First-principles data

compound, space group, system, method, remark, result
c-indium(III) oxide, -, "C–Al complex (C_O–Al_In), charge +4, C1 symmetry, local vibrational mode: the 3rd highest of 7 found about its light atoms", PBEsol at r²SCAN's lattice, "its lab check passed, but had no case like this; further local modes may be missing", harmonic wavenumber 792 cm^-1
amorphous Al2O3 (bare surface), -, "etch step HCl(g) → Cl (on 1 Al) + H (on 1 O) (HCl splitting its H-Cl bond, starting over Al and O), simulation box with 1.11 nm² in-plane area", HSE06-D3(BJ)//r²SCAN+rVV10, not checked against measurements; one patch of a glass that a learned potential made, pre-reaction adsorption energy (negative = favorable) -0.60 eV; energy of the product state with respect to the non-interacting reactants -2.39 eV
bare Mo(110) surface, -, "ordered monolayer of the amine C18H39N (R-NH2 → RNH2*, R = octadecyl), packing density 3.58 molecules/nm², 1 per supercell", BEEF-vdW on rev-vdW-DF2 geometries, not checked against measurements, reaction energy per molecule relative to the uncoated surface and gas-phase molecules (negative = favorable) -1.97 eV; bare-surface work function Φ0 4.79 eV
N on O's site in amorphous In-Ga-Zn oxide (In:Ga:Zn = 2:3:1), -, "at an O site originally bonded to Ga at 1.88 Å, Ga at 2.02 Å, Zn at 2.12 Å, In at 2.22 Å", DD-PBE0, "a learned potential made the glass; not checked against measurements, and a related check on crystals missed; a single hole may be bound too weakly; one site in one model", effective U of the defect 0.17 eV
oxygen vacancy with incorporated hydrogen near the interface between amorphous HfO2 and the amorphous InGa3Zn2O8 beneath it, -, 1.4 angstroms inside the InGa3Zn2O8 (amorphous) from interface 1, r2SCAN, one site in one model; one charge is only metastable; the passivant doesn't stay bonded at the defect; includes a wider rearrangement of the stack; its depth differs with its charge; the same calculation in HSE06 missed its lab check, (+3/+2) charge transition level above the VBM of amorphous InGa3Zn2O8 3.16 eV
surface reaction cyclo[C(C(C)(CH2))CCHC(CH3)(O)CHCH](a) → cyclo[C(C(C)(CH2))CCC(CH3)(O)CHCH](a) + H(a) on the Ru(10-11) facet, -, -, rev-vdW-DF2, this method missed its lab check, activation energy from the adsorbed reactant 0.60 eV
1L-SnTe in the SnS-type phase, -, "under +4% biaxial strain, homogeneous polarization switching with fixed lattice constants", PBEsol, not checked against measurements, energy barrier ΔE for ferroelectric switching 3.89 meV per 4-atom cell
wurtzite GaN with 4.17% Ca and 4.17% Zr on the cation sublattice, -, "unstressed, disorder represented by a single Ga44Ca2Zr2N48 quasirandom cell", r2SCAN, the same calculation in HSE06 missed its lab check, calculated VBM–CBM gap (counting any defect levels) 2.25 eV
electron-impact fragmentation of Ru(CO)2(PH3) gas into the anion Ru(CO)2⁻ and the cation PH3⁺, -, -, ωB97M-V//ωB97X-D3(BJ), not checked against measurements, 0 K thermochemical limit for the reaction 10.01 eV
aqueous-phase H2O2 oxidation of the Ge-H bond in the GeH(GeH3)2-H cluster model of Ge, -, "+3 explicit H2O, 1 M etchant, 1-step oxidation", LC-ωPBE-D3(BJ)/SMD//B3LYP-D4, "this method missed its lab check; the change with temperature is unreliable; B3LYP-D4 and ωB97M-V disagree, so the saddle may be misplaced; ωB97M-V's barriers for Ge and SiGe are far above those from measured etch rates", lg(k/s⁻¹) per bond from Eyring theory at 80 °C and c(etchant) = 1 mol/L -15.4
molecular O2 interstitial defect in low-density a-InGaZnO4 (5.24 g/cc), -, "site bordering a void, geometry at charge 0: spin-triplet O2, both O atoms without metal bonds", r2SCAN, "a learned potential made the glass; not checked against measurements, and a related check on crystals missed; one site in one model; includes a lasting rearrangement of the glass", Ec − ε(0/2-) 0.53 eV; Ec − ε(0/-) 0.32 eV; Ec − ε(-/2-) 0.74 eV
the gas-phase reaction Al(CH3CH(CH2)CH3)Br2 → AlHBr2 + CH3C(CH2)CH3, -, -, transition-state theory on ωB97M-V//PBE0-D3(BJ) with Lindemann falloff, this method missed its lab check on main-group rates, log₁₀ of the unimolecular rate constant k_uni (s⁻¹) at 300 °C in 100 Pa of N2 1.5
dissociation of adsorbed HCN into adsorbed CN and H on W(110), -, -, RPBE//rev-vdW-DF2, -, "activation energy from the adsorbed reactant 1.24 eV; apparent activation barrier, referenced to the gas-phase reactant -1.62 eV"
"Zr-doped o-HfO2 (Pca2₁) at 25% of the cation sites, with the dopants layered in successive adjacent cation planes perpendicular to b", -, "no applied stress, Hf24Zr8O64 supercell, polarization reversed uniformly by way of the tetragonal phase", r²SCAN+rVV10, -, "average anion displacement during polarization switching, measured against the cations 0.573 Å; effective charge per anion over the polarisation reversal path -1.95 e"
"O-covered Ir(111) (0.25 ML, fcc sites, 2×2)", -, "surface Ir atom (bonded to O and 9 Ir, and to O of the adsorbate; 1.1 Å below the adsorbate-free surface's top heavy atom; one of 2 alike) beside adsorbed atomic O, surface concentration Γ = 0.98 nm⁻²", r²SCAN+rVV10, -, length of the Ir–O bond 2.05 Å; shortest Ir–Ir bond length 2.65 Å; largest bonded Ir–Ir distance 2.87 Å; length of the Ir-O bond to the adsorbed species 2.04 Å
"Mo/o-Hf0.5Zr0.5O2/Mo stack in short circuit ((001)-oriented Pca2_1 film, (110)-oriented metal)", -, "8 cation planes thick, ordered alloy, bcc Mo strained to fit the film, abrupt single-domain model, polarization counted from cubic fluorite, with 1/2 O removed and 1/2 F added for each outermost cation at its top interface", LDA on r²SCAN+rVV10 geometries, not checked against measurements, ferroelectric modulation of the two-interface mean electron barrier (P↑ minus P↓) 0.08 eV; Eup − E_down per unit area -0.15 J m-2
Al(N(CH3)2)Cl2* → AlCl2* + N(CH3)2* over the Al/Ni-terminated NiAl (110) surface, -, -, harmonic transition-state theory on rev-vdW-DF2, this method missed its lab check on barriers, "log10(kf/s⁻¹) at 200 °C 4.0; log10(kf/s⁻¹) at 300 °C 5.8; log10(kf/s⁻¹) at 400 °C 7.0; log10 kb (s⁻¹ per site, unit coverages) at 300 °C 11.6; log10 γ at 300 °C, γ = reaction probability per gas-surface collision 0.0"
CH2N adsorbed on Al/Rh-terminated RhAl(110), -, -, optB88-vdW//rev-vdW-DF2, the same calculation in rev-vdW-DF2 missed its lab check, "ΔE_form with CH4, NH3 and H2 gases as the energy reference 1.12 eV"
a-SiC:H with 42 at.% H (modeled as Si40C44H60), -, "reaction Si-Si + H2O → Si-OH + H-Si of one molecule with one Si-Si bond, at one 2.41 Å bond picked as typical, with the attacked Si bonded to 3 C and 1 Si, and the leaving Si to 3 C and 1 Si at angles of 100°, 104° and 118° to the bond, with the molecule beside it, before it reacts", r²SCAN+rVV10, the glass is a bond-switching model, Si–Si distance between the attacked center and the leaving atom 2.42 Å; r(Si_attacked–O_molecule) 4.57 Å; interatomic distance between the reacting molecule's O and the migrating H 0.97 Å; distance between the leaving-group silicon and the transferring hydrogen 6.25 Å
electron-induced heterolytic cleavage SiH3(OCH2CF3) → SiH2(OCH2CF3)⁺ + H⁻ with isomerization of the cation in the gas phase, -, -, B2GP-PLYP-D3(BJ)//ωB97X-D3(BJ), not checked against measurements, 0 K thermochemical limit for the reaction 9.77 eV
a-GaZnO (Ga:Zn = 1:1), -, "Ga atom (neighbours O at 1.82, 1.83, 1.92 and 1.92 Å; nearest metal Zn at 2.84 Å; 7.72 Å from the defect) at an O vacancy holding one H (charge 0; as H on metal; the missing O was bonded to 2 Ga and 2 Zn; nearest metals Zn at 1.9 Å, Zn at 2.0 Å, Ga at 2.4 Å, Ga at 2.4 Å and Zn at 3.1 Å)", r2SCAN, not checked against measurements; a learned potential made the glass; this method's Ga and In couplings were 30 to 70% too small in two measured radicals; the isotropic part lacks core polarization; this form is never the stable one in HSE06, ⁶⁹Ga isotropic hyperfine coupling constant 58.9 MHz; principal ⁶⁹Ga hyperfine coupling constant of smallest magnitude 57.5 MHz; intermediate-magnitude principal value of the ⁶⁹Ga hyperfine tensor 57.7 MHz; ⁶⁹Ga hyperfine coupling Azz (largest-magnitude principal value) 61.5 MHz
the aqueous cleavage of the Sn-O bond of Sn(OH)3-OSn(OH)3 (a cluster model of SnO2) by OH⁻, -, "4 further explicit waters, etchant at 1 mol/L, hydrolysis", ωB97M-V/SMD//B3LYP-D4, "this method missed its lab check; the change with temperature is unreliable; the metal has fewer neighbors than in many solids, so may react far more easily than its film; the metal may hold too few waters; ωB97M-V's barriers on metals are below measured ones; forms with a further bridge, which can be much lower, were left out", Gibbs free energy of activation ΔG‡ at 80 °C for the greatest climb from the reactants or any previously reached minimum 45.2 kJ/mol; lg(k/s⁻¹) per bond from Eyring theory at 80 °C and c(etchant) = 1 mol/L 6.2
an isolated pair of neutral Si and Ge atoms, -, "lowest electronic state found, head-on collision, by centre-of-mass energy", scalar-relativistic r²SCAN, not checked against measurements, minimum interatomic separation R_min in a collision at 1000 eV 0.4795 Å; minimum interatomic separation R_min in a collision at 3000 eV 0.3184 Å
LuPd3, Pm-3m, crystal structure from r2SCAN, LAK + Boltzmann transport with a constant mean free path, not checked against measurements, "orbital contribution to the transverse MR ratio (3-axis avg., B·λ = 100 T·nm) 0.28 %; orbital contribution to the transverse MR ratio (3-axis avg., B·λ = 1000 T·nm) 15 %; ordinary (orbital) longitudinal magnetoresistance averaged over three axes at a field–mean-free-path product of 100 T nm 0.18 %; ordinary (orbital) longitudinal magnetoresistance averaged over three axes at a field–mean-free-path product of 1000 T nm 9.5 %"